r2SCAN+rVV10 run on α-cristobalite SiO2(101) slab bearing 4.9 single silanols (≡Si-OH) per square nanometer of surface, band of the Si-O stretch of OH bonded to Si (3 modes per cell) at the reacting site after the step O-HfCl3* + N2H4 → O-HfCl2(NHNH2)* + HCl (earlier: HfCl4 binds at O-H and loses Cl as HCl), 1.6 nm² cell (remark: such values missed their lab check in r2SCAN+rVV10; the product may have lower forms) finished: lowest harmonic frequency in the band = 940 cm⁻¹, harmonic frequency ω of the band's highest-frequency mode = 980 cm⁻¹